{"formula": "Mo2As3", "sg": "P2_1/m", "case": "(001) surface, slab thickness = 8.6 Å", "xc": "TM", "density of states within about 0.2 eV of the Fermi level [states/eV per atom]": 0.736}
{"formula": "ScMnSi", "sg": "P4/nmm", "case": "(001) surface, slab thickness = 13.3 Å", "xc": "DFT-PBEsol", "density of states within about 0.2 eV of the Fermi level [states/eV per atom]": 0.635, "spin polarisation near the Fermi level [%]": -16.90, "largest spin moment on one atom [μB]": 1.904}
{"formula": "Sr2Au2Sb", "sg": "Immm", "xc": "DFT-HSE06", "density of states within about 0.2 eV of the Fermi level [states/eV per atom]": 0.382}
{"formula": "YSc4Pd5", "sg": "P4/mmm", "case": "(110) surface, slab thickness = 9.4 Å", "xc": "BEEF-vdW", "remark": "doubtful", "density of states within about 0.2 eV of the Fermi level [states/eV per atom]": 0.755}
{"formula": "Ca2PtAu", "sg": "Amm2", "case": "(010) surface, slab thickness = 3.9 Å", "xc": "DFT-PBEsol", "remark": "doubtful", "density of states within about 0.2 eV of the Fermi level [states/eV per atom]": 0.611}
{"formula": "dibarium nitride", "sg": "R-3m", "case": "(10-11) surface, slab thickness = 13.4 Å", "xc": "DFT-r2SCAN", "density of states within about 0.2 eV of the Fermi level [states/eV per atom]": 0.457}
{"formula": "Ti4Mo3", "sg": "C2/m", "case": "(100) surface, slab thickness = 9.5 Å", "xc": "HSEsol", "density of states within about 0.2 eV of the Fermi level [states/eV per atom]": 0.841}
{"formula": "YNbSn", "sg": "P4/nmm", "case": "(100) surface, slab thickness = 10.4 Å", "xc": "DFT-r2SCAN", "remark": "doubtful", "density of states within about 0.2 eV of the Fermi level [states/eV per atom]": 0.741}
{"formula": "SrZn2Sn2", "sg": "P21/m", "xc": "DFT-PBEsol", "density of states within about 0.2 eV of the Fermi level [states/eV per atom]": 0.215}
{"formula": "NdNiSb2", "sg": "P4/nmm", "xc": "DFT-PBEsol", "remark": "doubtful", "density of states within about 0.2 eV of the Fermi level [states/eV per atom]": 2.540, "spin polarisation near the Fermi level [%]": 73.74}
{"formula": "V5W4Cr", "sg": "P4/mmm", "case": "(101) surface, 11.8 Å film", "xc": "DFT-HSE06", "density of states within about 0.2 eV of the Fermi level [states/eV per atom]": 0.600}
{"formula": "CaScCu2Ga2", "sg": "P-3m1", "case": "(11-20) surface, slab thickness = 6.4 Å", "xc": "r2SCAN+D3(BJ)-ATM", "density of states within about 0.2 eV of the Fermi level [states/eV per atom]": 0.707}